Task: estimate the SevenNet-l3i5 (machine-learned potential) result for rhombohedral Hf2V3Rh in R-3m.
Answer: lowest optical phonon frequency at Γ (imaginary shown as negative) 49.20 cm-1

Q: What does DFT (PBEsol) give for ScAgSe2 in R3m?
A: The static relative permittivity is 20.